Calculated properties

Formula & Case & Functional & Remark & Result \\
\hline
Gd-doped rocksalt Al0.83Sc0.17N with 12.5% of the cation sites substituted & zero external stress, random alloy modelled by one Al34Sc8Gd6N48 SQS & r²SCAN+rVV10 & this method missed its lab check & energy relative to the wurtzite phase 261.7 meV per formula unit \\
gaseous SiH2(NCO) & name: dihydrido(isocyanato)silicon & ωB97M-V without VV10//ωB97X-D3(BJ) & not checked against measurements & mean static electronic polarizability 8.04 Å³ \\
nitrogen-on-oxygen substitutional defect in amorphous indium-gallium-zinc oxide (In:Ga:Zn molar ratio of 2:2:1) & E_F at the CB minimum, chemical potentials set to half the N2 and O2 energies, oxygen site previously 1.84 Å from Ga, 2.02 Å from Zn and 2.09 Å from In & r²SCAN & a learned potential made the glass; not checked against measurements, and a related check on crystals missed; a single hole may be bound too weakly; one site in one model & formation energy (charge 0) 4.48 eV \\
slab of Si(001) with an otherwise unterminated 2×1 surface & band of the bend of GeH bonded to Ge and two Si (2 modes per cell) at the reacting site before the step Cl* + H* → HCl(g) (at the two atoms of one dimer (Ge-Cl and Ge-H)), lateral cell size 2.4 nm² & rev-vdW-DF2 & - & harmonic wavenumber (intensity-weighted mean) 537 cm-1 \\
gaseous BMe3(AsH3) & name: (arsine)trimethylboron & ωB97M-V without VV10//ωB97X-D3(BJ) & not checked against measurements & mean static electronic polarizability 13.3 Å³ \\
HfO2(-111) (monoclinic, hydroxylated, 2.3 terminal OH nm⁻² + 2.3 bridging OH nm⁻²) & Hf atom (in Cl2HHfO; bonded to O and 2 Cl, and to 3 O of the surface) of the adsorbed product of the step O-HfCl3* + H2O → O-HfCl2(OH)* + HCl (earlier: HfCl4 binds at O-H and loses Cl as HCl), adsorbed at a surface density of 0.76 × 10¹⁴ per cm² & HSE06 ΔSCF on r²SCAN+rVV10 geometries & its lab check passed, but had no case like this; its calibration, in a metal, may not carry over; the product may have lower forms; less sure for a transition metal in a compound & core-level Hf 4f7/2 binding energy (from the vacuum level of the adsorbate-free surface, calibrated to one measured line) 21.87 eV \\
otherwise H-covered Si(001)-2×1, with one C atom in the nearest like top site that isn't bonded to the site & reaction Cl* + H* → HCl(g) (recombinative desorption) at the two atoms of one dimer (Si-Cl and Si-H), 2.36 nm² cell & rev-vdW-DF2//r²SCAN+rVV10 & r2SCAN+rVV10 missed its lab check on barriers; the saddle may be that of another motion & activation barrier 2.53 eV; reverse barrier (from the adsorbed products) 0.00 eV; overall barrier (largest rise from any state to a later one, desorption included) 2.79 eV \\
bare TiN(100) surface & inhibitor layer of trichloro(propyl)silane (bound by Si(nPr)Cl3 → SiC3H7Cl2* + Cl*), A = 1.78 nm², θ = 0.6 molecules nm⁻² & r²SCAN+rVV10 & its electronic state is in doubt & work function 3.57 eV \\
gas-phase reaction SiH3(NEt2) + NH3 → SiH2(NH2)(NEt2) + H2 & - & PBE0-D3(BJ) & - & reaction enthalpy at 298 K -50.8 kJ/mol; reaction entropy at 298 K and 1 bar -34 J/(mol K) \\
gaseous ReBr2 & name: rhenium dibromide & ωB97X-D3(BJ) & - & Re-Br distance (center to ligand) 2.420 Å; Br-Re-Br angle 180 degrees \\
amorphous In-Ga-Zn oxide (In:Ga:Zn = 2:1:2) & O atom (neighbours In at 2.13 Å (which has 5 O), In at 2.20 Å (6 O), In at 2.22 Å (5 O), In at 2.52 Å (6 O); 2.34 Å from the defect) at an O vacancy (charge +2; the missing O was bonded to 3 In and 1 Zn; nearest metals In at 2.1 Å, Zn at 2.1 Å, In at 2.3 Å, In at 2.7 Å and In at 3.3 Å) & r²SCAN ΔSCF & not checked against measurements; a learned potential made the glass; without the cell's charged background, about 0.2 eV higher per unit of positive charge & core-level O 1s binding-energy shift (relative to its element's mean in the defect-free film) -0.50 eV \\
homogeneous gas reaction in which GeCl4 and Zn(C2H5)2 swap ligands to yield GeCl3CH2CH3 and Zn(C2H5)Cl & - & transition-state theory with Eckart tunneling on r²SCAN-D4//ωB97X-D3(BJ) & not checked against measurements & log10 of the rate constant in cm³ molecule⁻¹ s⁻¹ (100 °C, high-pressure limit) -23.4; log10 of the rate constant in cm³ molecule⁻¹ s⁻¹ (200 °C, high-pressure limit) -21.7; log10 of the rate constant in cm³ molecule⁻¹ s⁻¹ (300 °C, high-pressure limit) -20.6; log10 of the rate constant in cm³ molecule⁻¹ s⁻¹ (400 °C, high-pressure limit) -19.8 \\
substrate-free ZrO2 film 8 cation layers thick, cut parallel to the (112) plane of the tetragonal P42/nmc crystal & Miller indices refer to a 3.6 × 3.6 × 5.2 Å cell, 2 O per 37 Å² cell on each surface replaced by 2 F each & r²SCAN+rVV10 & not checked against measurements & surface energy (mean of both faces, relative to the crystal and free HF and H2O at 0 K) -0.46 J/m²; energy relative to the bulk monoclinic (P21/c) phase and free HF and H2O at 0 K -70.5 meV per cation; energy of the crystal that it was cut from relative to the bulk monoclinic (P21/c) phase 60.9 meV per cation; energy change from the bare film (per O replaced by 2 F, taking up HF and giving off H2O, negative if favorable) -2.766 eV; magnitude of the difference between its faces' vacuum levels 0.00 eV; change in ionisation energy from the bare film (from the bulk band edge, mean of both faces) 3.19 eV \\
near-interface Si dangling-bond defect backed by one Si and two O in SiO2 on Si(110) & 1.4 Å into the amorphous SiO2 from interface 1, total charge -1, reaction: Si-H + H in a bond of the channel → bare Si + H2 & r²SCAN & one path at one site in one model; the bonds that change differ from those named; the same calculation in HSE06 missed its lab check & energy of the initial state relative to the neutral dangling bond alone, H2 in the gas and an electron at the conduction edge of Si -0.21 eV; energy of the transition state relative to the neutral dangling bond alone, H2 in the gas and an electron at the conduction edge of Si 1.48 eV \\
reaction Rh(cod)(Cp)* → Rh(cod)* + (Cp)* on Rh(111) precovered with 3.8 NH per nm² & 1.57 nm² cell, cod: 1,5-cyclooctadiene & r²SCAN+rVV10//rev-vdW-DF2 & the same calculation in rev-vdW-DF2 missed its lab check on clean surfaces' barriers; any barrier to entering the layer is left out; only an estimate, as no saddle converged; the slab's lower magnetic state isn't used & energy of the transition state relative to the gas-phase reactant -0.48 eV \\
the gas-phase ion-pair formation e⁻ + IrClBr → IrCl⁺ + Br⁻ + e⁻ & - & CCSD(T)//ωB97X-D3(BJ) & not checked against measurements & thermochemical threshold energy at 0 K 9.22 eV \\